First-principles data

amorphous InGaZnO4 of low density (4.75 g/cm³), Zn atom (neighbours O at 1.89, 1.92, 2.00 and 2.05 Å; nearest metal Ga at 2.99 Å), defect-free, quenched sample 5 by HSE06 ΔSCF on r2SCAN geometries (remark: not checked against measurements; a learned potential made the glass) => core-level Zn 2p binding-energy shift (relative to its element's mean in the defect-free film) -0.20 eV